First-principles data

When tetragonal Re6LaGe2 [P4/mmm, No. 123] is calculated with r²SCAN, the crystal density is 15.18 g/cm^3, the energy above the lowest-energy combination of other phases is 80 meV atom⁻¹ and the N(EF) is 0.43 per eV per atom.